We ran PBE+U on orthorhombic calcium chromium niobium oxide (CaCr₂Nb₂O₉) (Aea2) and found that its largest spin moment on one atom is 2.980 μB.

When SnPb2SeTe2 (P-3m1) is calculated with LDA (VWN), the calculated band gap is 0.29 eV.

We ran DFT-LDA on CaZnAsF (P-6m2) (at 6 GPa) and found that its volume is 21.4 Å³ per atom.

We ran DFT (PBE) on TiRuIrAl (P4mm) (+2% uniaxial strain along [110]) and found that its volume is 14.4 Å³ per atom.

When Sc2InAlN4 (C2/m) is calculated with DFT (PBE), the hole mass (harmonic mean over directions) is 0.659 m_e.

We ran DFT (PBEsol) on rhombohedral bismuth iron sulfide (BiFeS₃) (R3m) and found that its energy of formation is -0.18 eV per atom.

We ran DFT (r2SCAN) on tetragonal LaTaO₄ (lanthanum orthotantalate) (P-4m2) and found that its energy of formation is -3.15 eV per atom.

When monoclinic lithium vanadium chromium oxide (Li₃V₂CrO₆) (C2/m) is calculated with PBE+U, the net moment is 0.00 μB per atom.